Simulation summary

r²SCAN+rVV10 predicts that pyrochlore mercury pyroantimonate has a net magnetic moment of 0.00 μB per atom.